compound & theory & remark & static dielectric constant \\
\hline
amorphous Hf$_{17.8}$Si$_{13.1}$La$_{4.6}$O$_{56.1}$N$_{8.4}$ & DFT-r2SCAN & a learned potential made the glass & 13.706 \\
amorphous Si-La-Al-Ti-O (cation ratio Si:La:Al:Ti = 60:18:12:10) & DFT-r2SCAN & a learned potential made the glass & 8.393 \\
amorphous B:H (45 at.% H, ρ = 1.846 g/cm³) & DFT-r2SCAN & a learned potential made the glass & 7.990 \\
amorphous Hf-Al-Ti-La-O (cation ratio Hf:Al:Ti:La = 61:24:10:5) & DFT-r2SCAN & a learned potential made the glass & 16.922 \\